When a substrate-free ZrO2 film 6 cation layers thick, cut parallel to the (100) plane of the monoclinic P21/c crystal (with 1 adsorbed H2O per face in a 28 Å² surface unit cell) is calculated with r2SCAN+rVV10 (remark: not checked against measurements), the spacing between cation layers 1 and 2 (counted from the surface, mean of both faces) is 2.269 Å, the spacing between cation layers 2 and 3 (counted from the surface, mean of both faces) is 2.806 Å and the spacing between cation layers 3 and 4 (counted from the surface, mean of both faces) is 2.262 Å.
We ran r2SCAN+rVV10 on a freestanding HfO2 membrane with (112) faces and 8 cation layers, derived from the tetragonal P42/nmc polymorph (clean surfaces, biaxial strain ε = -1.5%, indices of the 3.6 × 3.6 × 5.2 Å bulk cell) (remark: not checked against measurements; it may have no barrier to the lower form; only metastable) and found that its spacing between cation layers 1 and 2 (counted from the surface, mean of both faces) is 1.564 Å, its spacing between cation layers 2 and 3 (counted from the surface, mean of both faces) is 1.954 Å, its spacing between cation layers 3 and 4 (counted from the surface, mean of both faces) is 1.862 Å and its spacing between cation layers 4 and 5 (counted from the surface, mean of both faces) is 1.817 Å.
We ran r2SCAN+rVV10 on a free-standing (110) slab of polar orthorhombic (Pca21) Hf0.5Zr0.5O2 with 8 cation layers (polar axis: c, ordering: alternate Hf and Zr planes, adsorbate loading per face: 4 H2O per 37 Å²) (remark: not checked against measurements) and found that its spacing between cation layers 1 and 2 (counted from the surface, mean of both faces) is 1.602 Å, its spacing between cation layers 2 and 3 (counted from the surface, mean of both faces) is 2.034 Å, its spacing between cation layers 3 and 4 (counted from the surface, mean of both faces) is 1.600 Å and its spacing between cation layers 4 and 5 (counted from the surface, mean of both faces) is 2.043 Å.
When a free-standing rutile (P42/mnm) TiO2(100) slab with 6 cation layers (2×2 cell, with 3 × (O replaced by 2 F) on each face per 54 Å² cell) is calculated with r2SCAN+rVV10 (remark: not checked against measurements), the spacing between cation layers 1 and 2 (counted from the surface, mean of both faces) is 2.532 Å, the spacing between cation layers 2 and 3 (counted from the surface, mean of both faces) is 2.290 Å and the spacing between cation layers 3 and 4 (counted from the surface, mean of both faces) is 2.305 Å.
We ran r2SCAN+rVV10 on an isolated Al2O3(100) slab of 6 cation layers built from the θ phase (C2/m) (2×1 slab supercell, top and bottom each binding 5 H2O per 33 Å² cell, (hkl) in the 11.8 × 2.9 × 5.6 Å setting) (remark: not checked against measurements; some molecules are loosely bound and turn easily; sensitive to the arrangement of H) and found that its spacing between cation layers 1 and 2 (counted from the face with the higher vacuum level) is 2.842 Å, its spacing between cation layers 2 and 3 (counted from the face with the higher vacuum level) is 2.870 Å, its spacing between cation layers 3 and 4 (counted from the face with the higher vacuum level) is 2.842 Å, its spacing between cation layers 4 and 5 (counted from the face with the higher vacuum level) is 2.871 Å and its spacing between cation layers 5 and 6 (counted from the face with the higher vacuum level) is 2.843 Å.
When a free-standing (0001) film of 8 cation layers cut from layered hexagonal (P63/mmc) GaN (indices in the a, b, c = 3.3, 3.3, 4.7 Å setting, adsorbate-free) is calculated with r2SCAN+rVV10 (remark: not checked against measurements), the spacing between cation layers 1 and 2 (counted from the surface, mean of both faces) is 2.252 Å, the spacing between cation layers 2 and 3 (counted from the surface, mean of both faces) is 2.369 Å, the spacing between cation layers 3 and 4 (counted from the surface, mean of both faces) is 2.339 Å and the spacing between cation layers 4 and 5 (counted from the surface, mean of both faces) is 2.351 Å.
When a free-standing (10-10) film of 6 cation layers cut from wurtzite (P63mc) AlN (at +2% biaxial strain, bare) is calculated with r2SCAN+rVV10 (remark: not checked against measurements), the spacing between cation layers 1 and 2 (counted from the surface, mean of both faces) is 2.571 Å, the spacing between cation layers 2 and 3 (counted from the surface, mean of both faces) is 2.624 Å and the spacing between cation layers 3 and 4 (counted from the surface, mean of both faces) is 2.647 Å.
When a free-standing (0001) film of 4 cation layers cut from hexagonal (P-3m1) La2O3 (2×2 slab supercell, top and bottom each binding 7 H2O per 53 Å² cell, (hkl) in the 3.9 × 3.9 × 6.1 Å setting) is calculated with r2SCAN+rVV10 (remark: not checked against measurements; the film left that phase as it relaxed, and what it became depends on the search; the phase may yet survive in DFT), the spacing between cation layers 1 and 2 (counted from the surface, mean of both faces) is 3.409 Å and the spacing between cation layers 2 and 3 (counted from the surface, mean of both faces) is 3.131 Å.